First-principles data

crystal & symmetry & system & method & remark & lattice thermal conductivity κ$_{L}$ at 200 K [W/(m·K)] & lattice thermal conductivity κ$_{L}$ at 400 K [W/(m·K)] & lattice thermal conductivity κ$_{L}$ at 600 K [W/(m·K)] \\
\hline
alpha-Ga$_{2}$O$_{3}$ & R$\bar{3}$c, rhombohedral & $\mathrm{S_{O}}$ center, uncharged defects at 1E20/cm3, mean over crystal directions & r²SCAN + T-matrix and Boltzmann transport & this method missed its lab check & 23.5 & 10.8 & 7.18 \\
rutile SnO$_{2}$ & P4$_{2}$/mnm, tetragonal & $\mathrm{Ni_{i}}$ center, charge state +2, 2 unpaired electrons, free-carrier scattering neglected, defect concentration 1 × 10²⁰ cm⁻³, directionally averaged & HSE06 (partly with r²SCAN force constants) + T-matrix and Boltzmann transport & the same calculation in r2SCAN missed its lab check on dopants that give free carriers; the defect's scattering is probably a little low; leaves out scattering by the defect's spin or reorientation & 48.5 & 25.4 & 17.4 \\